Computed values

| formula | symmetry | system | functional | theoretical energy gap [eV] | measured |
|---|---|---|---|---|---|
| NS2 | #102 | - | r2SCAN+D3(BJ) | 1.5 | - |
| Fe3Co6Ni2Pd4 | #8 | Cm order with 67% unlike pairs | hybrid DFT (HSE06) | 0.0 | - |
| PdPtZnTe6 | #149 | - | DFT (r2SCAN) | 0.0 | - |
| Ba2PdNiSb2 | #187 | -1.2% biaxial strain in the (0001) plane | hybrid DFT (HSE06) | 0.0 | - |
| Co5Al7 | #38 | +1.5% shear strain between [100] and [010] | HISS | 0.0 | - |
| AgAlSe2 | #38 | - | HSEsol | 0.0 | AgAlSe2 (chalcopyrite, I-42d): band gap 2.55 eV |
| V2MoS2Se4 | P3m1 | - | vdW-DF-cx | 0.0 | - |
| LaAlO | #129 | +2% biaxial strain in the (001) plane, other dimensions held | DFT (r2SCAN) | 0.0 | - |
| Fe6Ga2N | #123 | +2.4% biaxial strain in the (001) plane | hybrid DFT (HSE06) | 0.0 | - |
| Ti4Pd3Au | #6 | on the lattice of Zr4Pd3Au | hybrid DFT (HSE06) | 0.0 | - |
| NaLuSe2 | #166 | - | hybrid DFT (HSE06) | 2.8 | - |
| C4H6N2S2Ge | #59 | on the lattice of C4H6N2S2Sn | HISS | 5.1 | - |
| Ga3B4N6As | R3m | - | DFT (r2SCAN) | 0.0 | - |
| CsCoC4O4 | I-4 | -1% biaxial strain in the (001) plane | DD-r2SCANH | 6.7 | - |
| Y2Pt | #62 | +2% biaxial strain in the (100) plane | hybrid DFT (HSE06) | 0.0 | - |
| alpha-B | R-3m | +2.4% biaxial strain in the (11-20) plane, other dimensions held | LMBJ | 1.6 | unstrained B (phase not stated): band gap 1.55 eV (298 K) |
| La2FeGaC | #123 | - | PBEsol+SOC | 0.0 | - |
| RbMg2Zn2As3 | #115 | - | hybrid DFT (HSE06) | 1.5 | - |
| Al2B2NAs3 | Amm2 | on the lattice of Ga2B2NAs3 | AM05 | 0.0 | - |
| CrAl | #227 | +3% biaxial strain in the (110) plane, other dimensions held | HISS | 0.2 | - |
| TiCu2 | #63 | - | DFT (LDA) | 0.0 | - |
| AgCuHgSnSe4 | Aem2 | - | hybrid DFT (HSE06) | 0.0 | - |
| SiC | #156 | -1% uniaxial strain along [1-100] | hybrid DFT (HSE06) | 2.5 | unstrained SiC (6H, P63mc): band gap 3.05 eV (approximate) |
| Ca2CdPBi | #36 | -0.75% uniaxial strain along [100] | DFT (r2SCAN) | 0.5 | - |